| crystal | space group | system | functional | energy relative to the unstrained cell [meV/atom] | mean in-plane stress, positive in tension [GPa] |
|---|---|---|---|---|---|
| rhombohedral K2NaYCl6 | R-3 | (0001)-plane biaxial strain: +3% | SevenNet-0 (machine-learned potential) | 4.832 | 0.836 |